Simulation summary

Compound & System & Theory & Remark & Total electron ionization cross section at 10 eV [Å²] & Total electron ionization cross section at 12 eV [Å²] & Total electron ionization cross section at 15 eV [Å²] & Total electron ionization cross section at 20 eV [Å²] & Total electron ionization cross section at 30 eV [Å²] & Total electron ionization cross section at 50 eV [Å²] \\
\hline
gaseous Si(SiH3)Cl2 & name: dichloro(silyl)silicon & binary-encounter-Bethe (BEB) theory on Hartree-Fock orbitals with an ωB97M-V threshold & not checked against measurements & 0.293 & 0.610 & 2.02 & 5.45 & 9.95 & 13.1 \\
gaseous InH & name: indium monohydride & binary-encounter-Bethe (BEB) theory on Hartree-Fock orbitals with an ωB97M-V threshold & not checked against measurements & 0.666 & 1.28 & 2.20 & 3.35 & 4.46 & 5.22 \\
gaseous MnCpF & name: (cyclopentadienyl)fluoromanganese & binary-encounter-Bethe (BEB) theory on Hartree-Fock orbitals with an ωB97M-V threshold & not checked against measurements; its ionization threshold is unsure; Hartree-Fock's electronic state may differ from DFT's & 0.373 & 1.05 & 2.00 & 4.61 & 8.91 & 12.8 \\
gaseous SiClI & name: chloroiodosilylene & binary-encounter-Bethe (BEB) theory on Hartree-Fock orbitals with an ωB97M-V threshold & not checked against measurements & 0.142 & 1.11 & 3.03 & 6.06 & 9.51 & 11.6 \\
gaseous GeH(OMe) & name: hydrido(methoxo)germanium & binary-encounter-Bethe (BEB) theory on Hartree-Fock orbitals with an ωB97M-V threshold & not checked against measurements & 0.152 & 0.617 & 1.57 & 3.32 & 5.87 & 7.81 \\
gaseous SiCl(NCO) & name: chloro(isocyanato)silicon & binary-encounter-Bethe (BEB) theory on Hartree-Fock orbitals with an ωB97M-V threshold & not checked against measurements & 0.0254 & 0.376 & 1.32 & 3.36 & 6.50 & 9.18 \\
gaseous WOCl & name: chlorooxotungsten & binary-encounter-Bethe (BEB) theory on Hartree-Fock orbitals with an ωB97M-V threshold & not checked against measurements; Hartree-Fock's electronic state may differ from DFT's & 0.0793 & 0.319 & 1.20 & 3.30 & 6.03 & 8.21 \\
gaseous SbMe2(NHMe) & name: dimethyl(methylamido)antimony & binary-encounter-Bethe (BEB) theory on Hartree-Fock orbitals with an ωB97M-V threshold & not checked against measurements & 0.502 & 1.36 & 2.91 & 6.45 & 11.4 & 15.2 \\
gaseous ReS & name: rhenium monosulfide & binary-encounter-Bethe (BEB) theory on Hartree-Fock orbitals with an ωB97M-V threshold & not checked against measurements; Hartree-Fock's electronic state may differ from DFT's; a ground state's spin is unsure & 0.588 & 1.64 & 3.41 & 5.80 & 8.39 & 9.85 \\
gaseous AlBr3(NCMe) & name: (acetonitrile)tribromoaluminium & binary-encounter-Bethe (BEB) theory on Hartree-Fock orbitals with an ωB97M-V threshold & not checked against measurements & 0.0533 & 1.21 & 4.45 & 9.37 & 15.6 & 20.0 \\
gaseous Pt(CO)2 & name: dicarbonylplatinum & binary-encounter-Bethe (BEB) theory on Hartree-Fock orbitals with an ωB97M-V threshold & not checked against measurements; Hartree-Fock's electronic state may differ from DFT's & 0.212 & 0.819 & 2.08 & 4.00 & 7.35 & 10.3 \\
gaseous IrOBr & name: bromooxoiridium & binary-encounter-Bethe (BEB) theory on Hartree-Fock orbitals with an ωB97M-V threshold & not checked against measurements; Hartree-Fock's electronic state may differ from DFT's & 0.00953 & 0.277 & 1.38 & 3.59 & 6.64 & 9.15 \\
gaseous As(SiH3) & name: (silyl)arsenic & binary-encounter-Bethe (BEB) theory on Hartree-Fock orbitals with an ωB97M-V threshold & not checked against measurements & 0.256 & 1.11 & 2.55 & 4.78 & 7.47 & 8.87 \\
gaseous Si(NEtMe)(OMe)3 & name: (ethylmethylamino)trimethoxysilane & binary-encounter-Bethe (BEB) theory on Hartree-Fock orbitals with an ωB97M-V threshold & not checked against measurements & 0.279 & 0.607 & 2.17 & 6.89 & 15.1 & 22.6 \\
gaseous Ga(acac)3 & name: tris(acetylacetonato)gallium & binary-encounter-Bethe (BEB) theory on Hartree-Fock orbitals with an ωB97M-V threshold & not checked against measurements & 1.07 & 2.34 & 5.10 & 13.5 & 27.4 & 40.4 \\
gaseous Zn(SH) & name: (sulfanyl)zinc & binary-encounter-Bethe (BEB) theory on Hartree-Fock orbitals with an ωB97M-V threshold & not checked against measurements & 0.340 & 1.09 & 2.35 & 4.09 & 6.06 & 7.35 \\
gaseous SnCl3 & name: tin trichloride & binary-encounter-Bethe (BEB) theory on Hartree-Fock orbitals with an ωB97M-V threshold & not checked against measurements & 0.0340 & 0.232 & 1.50 & 4.77 & 8.90 & 12.0 \\
gaseous Ga(OEt) & name: ethoxogallium & binary-encounter-Bethe (BEB) theory on Hartree-Fock orbitals with an ωB97M-V threshold & not checked against measurements & 0.139 & 0.563 & 1.55 & 3.60 & 6.60 & 9.24 \\
gaseous RhH(PF3)3 & name: hydridotris(trifluorophosphine)rhodium & binary-encounter-Bethe (BEB) theory on Hartree-Fock orbitals with an ωB97M-V threshold & not checked against measurements; Hartree-Fock's electronic state may differ from DFT's & 0.131 & 0.392 & 1.46 & 3.53 & 9.25 & 15.8 \\
gaseous triaz & name: the neutral radical of the 1,3-diisopropyltriazenido ligand & binary-encounter-Bethe (BEB) theory on Hartree-Fock orbitals with an ωB97M-V threshold & not checked against measurements & 0.295 & 0.670 & 1.88 & 5.99 & 12.7 & 18.8 \\
gaseous NiI & name: nickel monoiodide & binary-encounter-Bethe (BEB) theory on Hartree-Fock orbitals with an ωB97M-V threshold & not checked against measurements; its ionization threshold is unsure; Hartree-Fock's electronic state may differ from DFT's & 0.238 & 1.36 & 3.10 & 5.16 & 7.39 & 8.60 \\
gaseous Te(OH)(OMe) & name: hydroxo(methoxo)tellurium & binary-encounter-Bethe (BEB) theory on Hartree-Fock orbitals with an ωB97M-V threshold & not checked against measurements & 0.439 & 0.973 & 2.01 & 4.07 & 7.23 & 9.85 \\
gaseous [InI3]2 & name: indium triiodide dimer & binary-encounter-Bethe (BEB) theory on Hartree-Fock orbitals with an ωB97M-V threshold & not checked against measurements & 0.189 & 2.95 & 9.80 & 19.1 & 29.1 & 35.4 \\
gaseous WO2Me & name: methyldioxotungsten & binary-encounter-Bethe (BEB) theory on Hartree-Fock orbitals with an ωB97M-V threshold & not checked against measurements; Hartree-Fock's electronic state may differ from DFT's & 0.0553 & 0.200 & 0.765 & 2.74 & 5.77 & 8.49 \\
gaseous MoSCl & name: chlorosulfidomolybdenum & binary-encounter-Bethe (BEB) theory on Hartree-Fock orbitals with an ωB97M-V threshold & not checked against measurements; Hartree-Fock's electronic state may differ from DFT's & 0.158 & 0.566 & 2.29 & 5.16 & 8.55 & 10.9 \\
gaseous GaMe3(C2H4) & name: (ethylene)trimethylgallium & binary-encounter-Bethe (BEB) theory on Hartree-Fock orbitals with an ωB97M-V threshold & not checked against measurements & 0.243 & 0.991 & 2.48 & 6.47 & 12.1 & 16.7 \\
gaseous AsI2 & name: arsenic diiodide & binary-encounter-Bethe (BEB) theory on Hartree-Fock orbitals with an ωB97M-V threshold & not checked against measurements & 0.310 & 1.76 & 4.67 & 8.38 & 12.4 & 14.4 \\
gaseous BFCl & name: chlorofluoroboron & binary-encounter-Bethe (BEB) theory on Hartree-Fock orbitals with an ωB97M-V threshold & not checked against measurements & 0.0508 & 0.210 & 0.614 & 1.66 & 3.44 & 5.05 \\
gaseous CH2FCH2 & name: 2-fluoroethyl radical & binary-encounter-Bethe (BEB) theory on Hartree-Fock orbitals with an ωB97M-V threshold & not checked against measurements & 0.0726 & 0.237 & 0.499 & 1.41 & 3.27 & 5.12 \\
gaseous TiCl4(PMe3) & name: tetrachloro(trimethylphosphine)titanium & binary-encounter-Bethe (BEB) theory on Hartree-Fock orbitals with an ωB97M-V threshold & not checked against measurements; Hartree-Fock's electronic state may differ from DFT's & 0.132 & 0.556 & 2.85 & 9.12 & 17.9 & 25.1 \\
gaseous ZrEtCl3 & name: trichloro(ethyl)zirconium & binary-encounter-Bethe (BEB) theory on Hartree-Fock orbitals with an ωB97M-V threshold & not checked against measurements; Hartree-Fock's electronic state may differ from DFT's & 0.0213 & 0.294 & 1.81 & 6.29 & 12.2 & 17.0 \\
gaseous Ge(OH)(acac) & name: (acetylacetonato)(hydroxo)germanium & binary-encounter-Bethe (BEB) theory on Hartree-Fock orbitals with an ωB97M-V threshold & not checked against measurements & 0.263 & 0.915 & 2.19 & 5.63 & 11.4 & 16.6 \\